Computed values

When a Ga atom (bonded to 4 O at 1.82 to 1.88 Å) in amorphous InGaZnO$_4$ generated with a cooling rate of 270 K/ps (pristine, quenched model 2) is calculated with HSE06 on r2SCAN geometries (remark: such values missed their lab check; a learned potential made the glass), the ⁷¹Ga quadrupole coupling constant (C_Q) is -18.3 MHz.